First-principles data

We ran PBEsol on r2SCAN+rVV10 geometries on perovskite SrZrO3 with 1 Mg for Zr and 2 Nb for Zr in 8 formula units (lowest arrangement found, stress-free, space group P-1, pseudocubic axes a ≤ b ≤ c) (remark: not checked against measurements) and found that its mean Born effective charge Z*_aa of Nb is 7.24 e, its mean niobium dynamical effective charge along the b axis is 6.60 e, its mean Nb Born charge Z* parallel to the c axis is 6.61 e, its mean Born effective charge Z*_aa of Zr is 5.94 e, its mean zirconium dynamical effective charge along the b axis is 6.05 e and its mean Zr Born charge Z* parallel to the c axis is 6.05 e.